Q: What does DD-PBE0 on HSE06 geometries give for the Ga_Si-Zn_Si complex in diamond cubic Si [Fd-3m] (charge 0, spin 1/2, about Cs symmetry, nucleus: Si with 3 Si at 2.34 to 2.37 Å and 1 Ga at 2.38 Å, 4.53 Å from the atom with the most spin, mean of 2 alike) (remark: probably depends on the cell's size; the isotropic part lacks core polarization)?
A: The Fermi-contact hyperfine coupling a for silicon-29 is -2.58 MHz and the ²⁹Si anisotropic hyperfine parameter b (with A∥ = a + 2b) is -2.91 MHz.

Task: estimate the r²SCAN on HSE06 geometries result for the Vac_Si-H_i complex in 4H-SiC [P6_3mc] (4H polytype, charge -1, spin 1, on the hexagonal site of Si, about C3v symmetry, nucleus: Si with 4 C at 1.88 to 1.89 Å, 4.65 Å from the atom with the most spin, mean of 3 alike) (remark: the isotropic part lacks core polarization).
Answer: Fermi-contact hyperfine coupling a for silicon-29 -1.62 MHz and ²⁹Si anisotropic hyperfine parameter b (with A∥ = a + 2b) -0.32 MHz

Q: What does PBEsol on HSE06 geometries give for the O_N-P_Si complex in β-Si3N4 (charge +1, spin 1/2, on the N site with 3 Si at a mean 1.73 Å, about Cs symmetry, nucleus: Si with 4 N at 1.71 to 1.79 Å, 2.76 Å from the atom with the most spin, mean of 2 alike) (remark: this charge is never the stable one; the isotropic part lacks core polarization)?
A: The Fermi-contact hyperfine coupling a for silicon-29 is -6.08 MHz and the ²⁹Si anisotropic hyperfine parameter b (with A∥ = a + 2b) is -1.35 MHz.

Q: What does DD-PBE0 on HSE06 geometries give for a Sc_Si center in low quartz (SiO2) (charge 0, spin 1/2, about C1 symmetry, nucleus: Si with 4 O at 1.59 to 1.67 Å, 1.67 Å from the atom with the most spin) (remark: HSE06, which gave the structure, may spread the hole too far; the isotropic part lacks core polarization)?
A: The Fermi-contact hyperfine coupling a for silicon-29 is 36.4 MHz and the ²⁹Si anisotropic hyperfine parameter b (with A∥ = a + 2b) is -0.89 MHz.

Q: What does PBEsol on HSE06 geometries give for P on Si's site in Si2N2O [Cmc21] (charge -2, spin 1/2, about C1 symmetry, nucleus: Si with 1 O at 1.63 Å and 3 N at 1.72 to 1.76 Å, 3.13 Å from the atom with the most spin) (remark: this charge is never the stable one; the isotropic part lacks core polarization)?
A: The Fermi-contact hyperfine coupling a for silicon-29 is -13.2 MHz and the ²⁹Si anisotropic hyperfine parameter b (with A∥ = a + 2b) is -1.48 MHz.